DFT results

* gas-phase reaction WOBr → WO + Br: PBE0-D3(BJ) (remark: not checked against measurements; spin-orbit coupling is treated only roughly; a ground state's spin is unsure) reaction enthalpy at 298 K 399.3 kJ mol⁻¹, reaction entropy change, ΔSr, at 298 K and 1 bar 90 J/(mol K)